Calculated properties

thermal ALD recipe for Rh on Rh(100) that doses dicarbonyl(cyclopentadienyl)rhodium(I), O3 and H2 in that order, doses: 10 Pa for 2 s then 100 Pa for 10 s then 100 Pa for 10 s, with 5 s purges; a mean-field microkinetic model on RPBE//rev-vdW-DF2 (worse than guessing on published processes) (remark: this model missed its lab check; the precursor already loosens a ligand as it lands; the model has no sink for the precursor's carbon, so any that stays limits growth; saturation is unsure, as dense layers rebuild the surface); T_low of the atomic layer deposition window, scanned from 50 to 400 °C: 125 °C
amorphous Ga-Zn oxide (Ga:Zn = 5:1), Ga atom (bonded to 4 O; 3.59 Å from the defect) at an O vacancy with one H 2.2 Å away (charge -1; as H on metal; the missing O was bonded to 2 Ga and 1 Zn; the metals nearest to the vacant site are Ga at 1.4 Å, Ga at 1.6 Å, Zn at 2.4 Å, Ga at 2.7 Å and Zn at 3.1 Å); LAK on r²SCAN geometries (remark: such values missed their lab check; a learned potential made the glass; metals trap two of the electrons); ⁷¹Ga NMR quadrupolar coupling parameter C_Q: -7.0 MHz
Al7BN8 (Cm), Pt_{B}, chemically ordered alloy, elemental reservoirs (Δμi = 0 for all species); r²SCAN with HSE06 band edges (remark: not converged with the cell's size; not checked against measurements); formation energy ΔEf with the Fermi level at the center of the bandgap: 4.44 eV; most stable charge state with the Fermi level at midgap: -1 e
wurtzite BeO, Fe_{i}; DD-RSH-CAM (remark: a lower state may be missing; less sure for a partly filled d or f shell; the host's gap may be too wide; the guest may have taken a host atom's site; this method missed its lab check); (2+/3+) CTL above the VBM: 3.45 eV; (2+/3+) CTL below the CBM: 8.21 eV; (+/2+) CTL above the VBM: 6.47 eV; (+/2+) CTL below the CBM: 5.19 eV; (0/+) CTL above the VBM: 8.37 eV; (0/+) CTL below the CBM: 3.30 eV
rutile GeO2 (P4_2/mnm), Al_{Ge}–Al_{Ge}, charge 0, spin 1, about Cs symmetry, nucleus: O with 2 Ge at 1.85 to 1.89 Å and 1 Al at 1.89 Å, 2.67 Å from the atom with the most spin, mean of 2 alike; hybrid DFT (HSE06); l = 1 component of the spin population in the atom's PAW sphere: 0.032 electrons
3C-SiC (F-43m), Zn on Si's site, charge -2; HSE06 (partly with r²SCAN force constants) + T-matrix (remark: not checked against measurements; the defect's scattering is probably a little low; a charged defect's resonance can depend on the cell's size); lowest frequency of resonant phonon scattering, identified from phase shifts, sharp or broad: 5.4 THz
hydroxylated m-ZrO2 (-111) surface, bridging OH density 4.5 nm⁻², etch step *Zr + *OH + HI(g) → *Zr-I + H2O(g) (HI turning OH into H2O), in-plane supercell area: 1.33 nm2; r²SCAN+rVV10 (remark: not checked against measurements; a higher saddle may lie on the way; no saddle was found; the barrier from the intact adsorbed state is unknown); highest overall barrier between any state and a later state, with the desorption step counted: 0.89 eV
wurtzite GaN (P63mc), Al on Ga's site next to Al on Ga's site, charge 0; DFT (r2SCAN); N Bader charge (one atom, 1.1 Å from the defect center): -2.00 e; N Bader charge (one atom, 2.1 Å from the defect center): -1.81 e; average net Bader charge of 2 nitrogen atoms at a distance of 2.5 Å from the defect centre: -1.81 e; average net Bader charge of 4 gallium atoms at a distance of 2.7 Å from the defect centre: 1.61 e; N Bader charge (one atom, 3.0 Å from the defect center): -1.81 e; N Bader charge (one atom, 3.1 Å from the defect center): -1.81 e
isolated In atom on a single WSe2 layer; r²SCAN+rVV10 (remark: this method missed its lab check on barriers); minimum activation energy for surface diffusion by hopping: 0.105 eV
Si dangling bond back-bonded to two O and one Ge near the SiO2/Ge(001) interface, 1.1 Å into the amorphous SiO2 from interface 2, total charge 0, reaction: Si• + HCl → Si-Cl + H; LC-ωPBE (remark: one path at one site in one model; not checked against measurements); energy of the initial state with respect to the neutral dangling bond plus free HCl: 0.65 eV; ΔETS vs. DB⁰ + HCl(g): 0.84 eV; energy of the separated products relative to the separated reactants: 0.01 eV
the gas-phase protolysis SnH3(CH3) + H2 → SnH4 + CH4; transition-state theory with Eckart tunneling on ωB97M-V//ωB97X-D3(BJ) (remark: this method missed its lab check on rates); log10 of the high-pressure-limit rate constant (cm³ molecule⁻¹ s⁻¹) at 100 °C: -49.7; log10 of the high-pressure-limit rate constant (cm³ molecule⁻¹ s⁻¹) at 200 °C: -42.9; log10 of the high-pressure-limit rate constant (cm³ molecule⁻¹ s⁻¹) at 300 °C: -37.7; log10 of the high-pressure-limit rate constant (cm³ molecule⁻¹ s⁻¹) at 400 °C: -33.9
scandium aluminum nitride ScAl7N8 (Cm), Na_{Al}, chemically ordered alloy, 2a site, 4 N neighbors, mean bond length 1.91 Å; hybrid DFT (HSE06) (remark: the host's gap may be too narrow); (-/0) CTL above the VBM: 1.27 eV; (-/0) CTL below the CBM: 4.08 eV
a free-standing (111) film of 6 cation layers cut from monoclinic (P21/c) HfO2, bare, doped with 2 Y for Hf and 1 O vacancy per 49 Å² cell, dopants in the second cation layer; one-shot HSE06 on r²SCAN+rVV10 orbitals and geometries (remark: the same calculation in r2SCAN+rVV10 missed its lab check); energy of segregation from the film centre (negative if exothermic): -0.602 eV per Y
P on In's site near the interface of pseudomorphic In0.5Ga0.5As on InP(001), 3.8 Å into the InP from interface 1, at a site bonded to 4 P; TASK (remark: one site in one model; the same calculation in HSE06 missed its lab check); U_eff (q = +1): 0.12 eV; U_eff (q = 0): 0.67 eV
lone Si ad-atom directly on RuAl(110), with no layer in between; RPBE (remark: the same calculation in r2SCAN+rVV10 missed its lab check on barriers); minimum activation energy for surface diffusion by hopping: 1.190 eV
one cesium atom on an unsupported, defect-free monolayer of GaSe; RPBE on r²SCAN+rVV10 geometries (remark: the same calculation in r2SCAN+rVV10 missed its lab check); E_ads at the most favorable site, referenced to the isolated atom, positive for binding: 0.92 eV
cleavage of the Hf–O bond by H3PO4 in water for the HfF3-OHf(OH)3 cluster model of HfO2, pathway with the entering group first bound to the metal, at 1 M etchant with 3 more explicit waters; ωB97M-V/SMD//B3LYP-D4 (remark: this method missed its lab check; the change with temperature is unreliable; the metal has fewer neighbors than in many solids, so may react far more easily than its film; the metal may hold too few waters; ωB97M-V's barriers on metals are below measured ones; forms with a further bridge, which can be much lower, were left out); Gibbs free energy barrier at 80 °C (largest rise from the reactants or any preceding minimum): 53.4 kJ mol⁻¹; log10(k_Eyring/s⁻¹) per bond at 80 °C with 1 mol/L etchant: 5.0; Gibbs free energy barrier at 160 °C (largest rise from the reactants or any preceding minimum): 53.8 kJ mol⁻¹; log10(k_Eyring/s⁻¹) per bond at 160 °C with 1 mol/L etchant: 6.5
non-crystalline HfAl2O5, reaction Al-O + HCl → Al-Cl + H-O of one molecule with one Al-O bond, at one 1.99 Å bond between the attacked Al (bonded to 5 O) and the leaving O (bonded to 2 Al and 1 Hf, at 86° and 130° to the bond), selected for its low transition state; r²SCAN+rVV10 (remark: this method missed its lab check on reaction energies; a learned potential made the glass; other bonds change too; the search is unsure in glasses with a metal; the molecule falls apart with no barrier); reaction free energy ΔG (T = 25 °C, p = 1 bar for each gas): 0.28 eV; reaction free energy ΔG (T = 400 °C, p = 1 bar for each gas): 0.92 eV; reaction free energy ΔG (T = 900 °C, p = 1 bar for each gas): 1.75 eV
anatase TiO2 supercell of 16 formula units with 1 Be and 1 W substituting for Ti, stress-free P1 structure, lowest-energy arrangement identified, parent anatase axes, a ≤ b; PBEsol on r²SCAN+rVV10 geometries (remark: this method missed its lab check); ε∞,aa: 6.59; electronic dielectric constant ε∞ along b: 6.47; cc component of the high-frequency dielectric tensor ε∞: 5.98
TiN(111), with a full layer of O in the places of the next N, one impact of a neutral 25 eV Ar atom, along the normal, straight-in line passing 0.46 Å from O (z = +0.9 Å) and 1.34 Å from Ti (z = 0), z from the top, slab at 0 K, depth convention positive below the host's highest atom; r²SCAN molecular dynamics (remark: one trajectory, not a mean); projectile kinetic energy at 68.5 fs: 0.74 eV; projectile kinetic energy at 93.5 fs: 1.96 eV; projectile kinetic energy at 113.1 fs: 2.39 eV; projectile kinetic energy at 132.7 fs: 2.58 eV; projectile kinetic energy at 151 fs: 2.82 eV; projectile kinetic energy at 169.3 fs: 2.87 eV
amorphous In-Ga-Zn-O (In:Ga:Zn = 2:1:3), O atom (neighbours Zn at 2.01 Å (which has 4 O), Zn at 2.09 Å (5 O), In at 2.16 Å (6 O), In at 2.30 Å (6 O)), pristine, quenched model 1, 1 eV broadening, energies calibrated against the measured ZnO peak; r²SCAN with a full core hole (remark: such values missed their lab check; a learned potential made the glass); O K-edge absorption onset at a cross section of 0.25 Mb: 531.81 eV; centre of gravity of the oxygen K-edge X-ray absorption spectrum over 528–548 eV: 537.91 eV; location of the 1st of 2 maxima in the O K-edge absorption cross-section: 534.0 eV; O K-edge NEXAFS peak energy (2nd peak out of 2): 537.6 eV
amorphous In-Ga-Zn-O (In:Ga:Zn = 4:1:1), O atom (bonded to 2 In, 1 Ga and 1 Zn at 1.96 to 2.21 Å), defect-free, melt-quenched sample 6; DFT (r2SCAN) (remark: such values missed their lab check; a learned potential made the glass); nuclear quadrupole coupling constant C_Q of ¹⁷O: -1.13 MHz; quadrupolar asymmetry: 0.57
amorphous In-Ga-Zn-O (In:Ga:Zn = 2:1:2), O atom (bonded to 2 In and 1 Zn; 3.45 Å from the defect) at an O vacancy (charge 0; the missing O was bonded to 1 In, 1 Ga and 1 Zn; nearest metals Ga at 1.6 Å, In at 1.6 Å, Zn at 2.0 Å, In at 3.3 Å and Zn at 3.4 Å); LAK on r²SCAN geometries (remark: such values missed their lab check; a learned potential made the glass; the sign means little, as η is near 1); nuclear quadrupole coupling constant C_Q of ¹⁷O: -2.89 MHz
product complex for the gas-phase ligand-exchange reaction BH(CH3)2 + AlH3 → BH2CH3 + AlH2(CH3), singlet state; ωB97M-V//ωB97X-D3(BJ) (remark: not checked against measurements); enthalpy relative to the separated reactants at 298 K: -128.4 kJ mol⁻¹